TiTa2Si6 (space group #21) | LDA | density of states within about 0.2 eV of the Fermi energy: 0.231 states/eV per atom